Computed values

| Formula | Case | Method | Remark | Minimum energy thermochemically required for the reaction at 0 K [eV] |
|---|---|---|---|---|
| gas-phase dissociative electron attachment e⁻ + GaMe3(NHMe2) → GaMe3⁻ + HNMe2 | - | ωB97M-V//ωB97X-D3(BJ) | not checked against measurements | 1.05 |
| dissociative ionization of gaseous AlF(NH₂) to AlF⁺ + NH₂ + 2e⁻ by electron impact | - | PBE0-D3(BJ)//ωB97X-D3(BJ) | not checked against measurements | 11.98 |
| the gas-phase dissociative ionization e⁻ + SiF3(acac) → SiF3⁺ + acac + 2 e⁻ | acac: acetylacetonato | B2GP-PLYP-D3(BJ)//ωB97X-D3(BJ) | not checked against measurements | 13.90 |
| the gas-phase ion-pair formation e⁻ + CHF2CN → CHFCN⁺ + F⁻ + e⁻ | parent molecule: difluoroacetonitrile | B2GP-PLYP-D3(BJ)//ωB97X-D3(BJ) | not checked against measurements | 10.91 |
| gas-phase dissociative electron attachment e⁻ + AlBr3(OMe2) → AlBr2(OMe2)⁻ + Br | - | r2SCAN-D4//ωB97X-D3(BJ) | not checked against measurements | 3.04 |
| the gas-phase dissociative ionization e⁻ + AsClBr2 → AsBr2⁺ + Cl + 2 e⁻ | - | CCSD(T)//ωB97X-D3(BJ) | not checked against measurements | 11.43 |
| the gas-phase dissociative ionization e⁻ + AlHMe2 → AlHMe + CH3⁺ + 2 e⁻ | - | B2GP-PLYP-D3(BJ)//ωB97X-D3(BJ) | not checked against measurements | 13.23 |
| the gas-phase dissociative electron attachment e⁻ + WO2F2 → WOF2 + O⁻ | - | CCSD(T)//ωB97X-D3(BJ) | not checked against measurements | 5.64 |